When BaZn2Se3 (Pmn21) is calculated with r²SCAN+rVV10, the volume is 27 Å³ per atom.
When lithium yttrium silver telluride (Li2YAg2Te4) (P-3m1) is calculated with optB86b-vdW, the volume is 26 Å³ per atom.